DFT results

heavily cerium-doped β-Ga2O3 (C2/m) with dopants occupying 8.33% of the gallium sites (3.2×10²¹ atoms/cm³), neutral dopant in a periodic supercell, site coordinated by 6 O, undoped r2SCAN lattice parameters, without SOC by r2SCAN (remark: the same calculation in HSE06 missed its lab check; dopant states pin the Fermi level, so the carrier count is an estimate) -> m_opt,a of the pristine host under rigid-band electron doping to the same carrier concentration 0.360 mₑ, optical mass for E ∥ b in the rigid-band model of the undoped crystal at matched electron density 0.357 mₑ, m*_opt ⊥ ab (rigid-band model of the undoped host at the same electron density) 0.347 mₑ